{"compound": "hexagonal ordered W0.75Mo0.25S2", "space_group": "P-6m2, #187", "method": "vdW-DF-cx", "heat of formation [eV atom⁻¹]": -1.05}